Calculated properties

MgNb2V2O8 [C2, no. 5] was studied in r2SCAN+U, where its Vzz at the Mg nucleus equals 0.95 ×10²¹ V/m², its asymmetry parameter of the electric field gradient at Mg equals 0.91, its magnitude of the Mg quadrupole coupling constant equals 4.58 MHz and its highest-frequency Mg NQR line equals 1.23 MHz.
Within DFT (r2SCAN), Zr5AlPb3 [P63/mcm, no. 193] is found to have a Vzz at the Al nucleus of 0.88 ×10²¹ V/m², an asymmetry parameter of the electric field gradient at Al of 0.00, a magnitude of the Al quadrupole coupling constant of 3.12 MHz, a highest-frequency Al NQR line of 0.936 MHz, a Vzz at the Pb nucleus of -19.9 ×10²¹ V/m² and an asymmetry parameter of the electric field gradient at Pb of 0.46.
Ni2In-type calcium difluoride [P63/mmc, no. 194] was studied in DFT (r2SCAN), where its Vzz at the Ca nucleus equals 5.85 ×10²¹ V/m², its asymmetry parameter of the electric field gradient at Ca equals 0.00, its magnitude of the Ca quadrupole coupling constant equals 5.77 MHz and its highest-frequency Ca NQR line equals 1.24 MHz.
YAg2Zn4 [I4/mmm, no. 139] was studied in DFT (r2SCAN), where its Vzz at the Y nucleus equals 0.86 ×10²¹ V/m², its asymmetry parameter of the electric field gradient at Y equals 0.00, its Vzz at the Ag nucleus equals -4.01 ×10²¹ V/m², its asymmetry parameter of the electric field gradient at Ag equals 0.00, its Vzz at the Zn nucleus equals -2.15 ×10²¹ V/m² and its asymmetry parameter of the electric field gradient at Zn equals 0.81.
Within r2SCAN+rVV10, Ba3Sr3As2P4 [P-62m, no. 189] is found to have a Vzz at the Ba nucleus of -6.03 ×10²¹ V/m², an asymmetry parameter of the electric field gradient at Ba of 0.46, a magnitude of the Ba quadrupole coupling constant of 34.4 MHz, a highest-frequency Ba NQR line of 17.8 MHz, a Vzz at the Sr nucleus of -1.93 ×10²¹ V/m² and an asymmetry parameter of the electric field gradient at Sr of 0.81.
NaSrAsO4 [Pnma, no. 62] was studied in DFT (r2SCAN), where its Vzz at the Na nucleus equals -0.99 ×10²¹ V/m², its asymmetry parameter of the electric field gradient at Na equals 0.72, its magnitude of the Na quadrupole coupling constant equals 2.50 MHz, its highest-frequency Na NQR line equals 1.35 MHz, its Vzz at the Sr nucleus equals 7.65 ×10²¹ V/m² and its asymmetry parameter of the electric field gradient at Sr equals 0.02.
HfTi2 [P6/mmm] was studied in DFT (r2SCAN), where its Vzz at the Hf nucleus equals 3.58 ×10²¹ V/m², its asymmetry parameter of the electric field gradient at Hf equals 0.00, its magnitude of the Hf quadrupole coupling constant equals 292 MHz, its highest-frequency Hf NQR line equals 62.5 MHz, its Vzz at the Ti nucleus equals 0.18 ×10²¹ V/m² and its asymmetry parameter of the electric field gradient at Ti equals 0.00.
RbK2Sn2Br7 [Imm2, no. 44] was studied in r2SCAN+rVV10, where its Vzz at the Rb nucleus equals -1.04 ×10²¹ V/m², its asymmetry parameter of the electric field gradient at Rb equals 0.13, its magnitude of the Rb quadrupole coupling constant equals 3.35 MHz, its highest-frequency Rb NQR line equals 1.68 MHz, its Vzz at the K nucleus equals 1.70 ×10²¹ V/m² and its asymmetry parameter of the electric field gradient at K equals 0.94.
Within r2SCAN+rVV10, Pb2SnCl8 [C2/m] is found to have a Vzz at the Pb nucleus of -19.0 ×10²¹ V/m², an asymmetry parameter of the electric field gradient at Pb of 0.09, a Vzz at the Sn nucleus of -11.5 ×10²¹ V/m² and an asymmetry parameter of the electric field gradient at Sn of 0.16.
LaRuP [P213] was studied in DFT (r2SCAN), where its Vzz at the La nucleus equals 0.41 ×10²¹ V/m², its asymmetry parameter of the electric field gradient at La equals 0.00, its magnitude of the La quadrupole coupling constant equals 2.06 MHz, its highest-frequency La NQR line equals 0.441 MHz, its Vzz at the Ru nucleus equals 10.7 ×10²¹ V/m² and its asymmetry parameter of the electric field gradient at Ru equals 0.00.
Sr2Pd3Sn2 [C2/m] was studied in DFT (r2SCAN), where its Vzz at the Sr nucleus equals -5.50 ×10²¹ V/m², its asymmetry parameter of the electric field gradient at Sr equals 0.67, its magnitude of the Sr quadrupole coupling constant equals 40.5 MHz, its highest-frequency Sr NQR line equals 6.51 MHz, its Vzz at the Sn nucleus equals -6.45 ×10²¹ V/m² and its asymmetry parameter of the electric field gradient at Sn equals 0.34.
Within r2SCAN+rVV10, Cs3CdCl5 [I4/mcm, no. 140] is found to have a Vzz at the Cd nucleus of -1.91 ×10²¹ V/m² and an asymmetry parameter of the electric field gradient at Cd of 0.00.